Calculated properties

PBEsol predicts that Pb3SnTi2O9 (Cmmm) (at 4.5 GPa) has a volume of 12.3 Å³/atom.
LDA gives SnGeSi14 (P-4m2) a formation energy of 0.04 eV/atom.
HSE06@PBE gives InAl3O6 (Cm) a calculated smallest direct gap of 5.073 eV.
PBEsol+D3(BJ)+SOC predicts that CdZnSe2 (P3m1) (+1.5% uniaxial strain along [0001]) has a hole mass (harmonic mean over directions) of 0.148 m_e.
PBE+D3(BJ) predicts that 1T-SnSSe (-2.4% biaxial strain in the (0001) plane) (remark: without LO-TO splitting) has a highest zone-center phonon of 322 cm-1.
PBE predicts that RbLiTa2O6 (Amm2) (-1% biaxial strain in the (001) plane) (remark: doubtful) has a hole mass (harmonic mean over directions) of 1.732 m_e.
PBEsol predicts that BeSeO4 (I-4) has a volume of 13.1 Å³/atom.
PBEsol predicts that CsNaH2O2 (Pm) has a calculated smallest direct gap of 2.597 eV.
SCAN predicts that Ni3Ag3Sn2 (Pm) (remark: doubtful: it includes the strain energy of another functional's geometry) has a formation energy of 0.09 eV/atom.
PBE gives SnGe (Pmma) (+2.25% shear strain between [100] and [010]) (remark: doubtful) a density of states within about 0.2 eV of the Fermi level of 0.117 states/eV per atom.
vdW-DF gives V2InC (P63/mmc) (+1.5% biaxial strain in the (0001) plane) a calculated band gap of 0.00 eV.
r2SCAN gives WVO4 (Cmmm) a magnetic moment of 0.36 μB/atom.
Measurements on K3Sb (Fm-3m) find a band gap of 1.4 eV (cubic, p-type photocathode). PBEsol gives cubic K3Sb a calculated band gap of 0.81 eV.
rigid-ion Morse (force field) predicts that SrCaSn2O6 (P4/mmm) has a volume of 13.2 Å³/atom.
r2SCAN predicts that PbSiGe2 (P3m1) (-1.5% uniaxial strain along [0001]) has a density of states within about 0.2 eV of the Fermi level of 0.090 states/eV per atom, an energy relative to the unstrained cell of 2.164 meV/atom and a uniaxial stress, positive in tension of -1.776 GPa.
r2SCAN gives a sheet of In5GaSe6 (+0.75% biaxial strain in its plane) (remark: doubtful) an ionization potential of 6.15 eV.